Crystal, Space group, Case, Theory, Remark, Work function φ [eV], experiment
RhIrO4, Cmmm, "(100) surface, 6.4 Å film", PBE, -, 6.3, -
hafnium tantalum silicide (HfTaSi4), Pmma, "(100) slab, 5.4 Å slab", LDA, -, 4.7, -
calcium manganese silicide (CaMnSi), P4/nmm, "(100) slab, 7.8 Å slab", PBEsol, -, 3.3, -
Mg3Li2Au intermetallic, P-3m1, "(10-10) slab, 8.0 Å slab", PBEsol, -, 3.3, -
rock-salt zirconium nitride(001) surface, Fm-3m, 15.9 Å slab, PBE, -, 2.3, ZrN (Fm-3m): work function 3.9 eV
ordered PtSe1.5Te0.5, P3m1, "sheet, 3 monolayers", LDA, doubtful, 5.4, -
manganese niobium arsenide (MnNbAs2), -, "(10-10) film, about 9 Å thick, with bismuth in place of the outermost arsenic", PBEsol, -, 4.5, -
Ti3Ta2NbC6, C2/m, "(100) surface, 9.3 Å film", PBE, -, 4.0, -
LaCuAl3 intermetallic, I4mm, "(100) slab, 6.5 Å slab", PBEsol, -, 3.8, -
Zr3N2, R-3c, "(0001) surface, 7.8 Å film", PBE, -, 4.0, -
zinc, -, "(10-10) film, about 12 Å thick, with gallium in place of the outermost zinc", PBE, -, 3.9, -
titanium niobium silicide (TiNbSi2), Cmmm, "(010) slab, 9.0 Å slab", WC, -, 3.6, -
hafnium tantalum silicide (HfTa2Si6), C222, "(001) slab, 13.3 Å slab", WC, -, 4.1, -
molybdenum aluminum silicide (MoAlSi), P3212, "(0001) slab, 8.8 Å slab", r2SCAN, -, 4.1, -
RhSn intermetallic, P213, "(001) slab, 5.1 Å slab", r2SCAN, -, 4.4, -
ordered Ta0.5Nb0.5N(110) surface, Cmc21, 4.1 Å slab, vdW-DF-cx, -, 2.8, -
tungsten disilicide, -, "(110) film, about 11 Å thick, with tantalum in place of the outermost tungsten", PBE, -, 3.8, -
Zr3Al intermetallic, -, "(111) film, with a thickness of about 8 Å", PBEsol, -, 4.1, -
Heusler MnCo2Si, Fm-3m, "(110) surface, 5.9 Å film", PBEsol, -, 4.9, -
titanium molybdenum carbide (TiMoC), P3m1, "(11-20) slab, 6.0 Å slab", PBEsol, -, 3.6, -
α-molybdenum diboride(11-20) surface, -, 7.6 Å slab, r2SCAN, -, 5.3, -
yttrium zirconium chloride (YZrCl2), R3m, "sheet, 1-layer slab", r2SCAN+D3(BJ), doubtful, 4.9, -
MnP-type molybdenum monoarsenide(001) surface, -, 9.6 Å slab, PBE, -, 4.6, -
WC-type chromium monocarbide(11-20) surface, -, 8.0 Å slab, optB88-vdW, doubtful, 4.3, -
Ru2Al3 intermetallic, I4/mmm, "(001) slab, 21.4 Å slab", PBEsol, -, 3.3, -
PtNiGeSi, Pmc21, "(010) surface, 11.9 Å film", PBE, -, 4.7, -
C14 Laves phase ZrRu2(10-10) surface, -, 13.3 Å slab, r2SCAN, -, 3.8, -
LiFeSSe(11-20) surface, P3m1, 7.0 Å slab, LDA, doubtful, 4.9, -
ZrPtSi2, Pmc21, "(010) surface, 6.9 Å film", r2SCAN, -, 3.0, -
BaCu2As2, I4/mmm, "(100) surface, 6.3 Å film", rev-vdW-DF2, -, 4.0, -
TiSSe, P3m1, "sheet, 5 layers", LDA, doubtful, 5.7, -
tantalum tungsten carbide (Ta4WC5), I4/m, "(100) slab, 10.6 Å slab", PBE, -, 3.9, -